{"compound": "GaB4P5", "space_group": "Imm2", "system": "Ge-for-B substitution (site 1 of 2), 1 of 12 replaced", "method": "HSE06", "theoretical largest spacing between adjacent energy levels near the Fermi level [eV]": 0.625, "theoretical energy gap between occupied and unoccupied states [eV]": 0.000}
{"compound": "Ti9Fe2Au16", "space_group": "C2/m", "system": "far configuration", "method": "r²SCAN", "remark": "doubtful: the cells may be in different spin or electronic states, so their differences needn't come from the stated change", "pair interaction energy (negative = attractive) [eV]": 0.094}